Simulation summary

rhombohedral SmNaTe2 in R-3m, neutral point defect V_Sm, Sm-rich; r2SCAN+rVV10; defect formation enthalpy ΔHf 7.30 eV
TiAs in P63/mmc, neutral As vacancy, site 2a at 0 0 0, As-rich; r2SCAN meta-GGA; defect formation enthalpy ΔHf 3.75 eV
L21 AlTiCo2, neutral point defect V_Al, Al-rich; r2SCAN meta-GGA (remark: ends as Co on Al's site beside a vacancy of Co); defect formation enthalpy ΔHf 3.58 eV
BaZn2Sb2 in Pnma, neutral Sb vacancy, site 4c at 0.48 0.25 0.84, Sb-rich; r2SCAN+rVV10 (remark: ends as Zn on Sb's site beside a vacancy of Zn); defect formation enthalpy ΔHf 2.03 eV
tetragonal CdMgGe2P4 in I-4, neutral point defect V_Cd, Cd-rich; r2SCAN meta-GGA; defect formation enthalpy ΔHf 3.28 eV
cubic HgTb in Pm-3m, neutral point defect V_Tb, Tb-rich; r2SCAN meta-GGA; defect formation enthalpy ΔHf 1.66 eV
orthorhombic MgSeO3 in Pnma, neutral point defect V_Se, Se-rich; r2SCAN meta-GGA; defect formation enthalpy ΔHf 5.17 eV
tetragonal BiIn in P4/nmm, neutral point defect V_Bi, Bi-rich; r2SCAN+rVV10; defect formation enthalpy ΔHf 1.12 eV